{"compound": "Cu2InAlSe3S", "space_group": "P1, #1", "system": "electrons in the conduction band", "method": "r²SCAN with spin–orbit coupling", "remark": "The undoped crystal's own electrons and holes change the coefficient by 10 μV/K or more up to 10¹⁸ per cm³ at 900 K, and the second set's often at heavier doping and lower temperature too. Those values hang on the gap, and on giving electrons and holes the same relaxation time. r2SCAN usually makes a gap too narrow. HSE06 gives these bands a gap of 1.55 eV", "peak relaxation-time-normalized power factor at room temperature [×10¹⁰ W/(m K² s)]": 1.4, "peak relaxation-time-normalized power factor at 600 K [×10¹⁰ W/(m K² s)]": 3.8, "peak relaxation-time-normalized power factor at 900 K [×10¹⁰ W/(m K² s)]": 7.6}
{"compound": "Mo3Se4S2", "space_group": "P3m1", "method": "r²SCAN+rVV10 and r²SCAN", "dominant Raman mode frequency [cm^-1]": 247, "% of total integrated Raman intensity in the dominant peak": 52, "absolute Raman efficiency of the dominant peak [×10⁻⁹ per cm per sr]": 2400, "total Raman scattering efficiency S [×10⁻⁹ per cm per sr]": 4600, "average high-frequency dielectric constant ε∞": 11.99}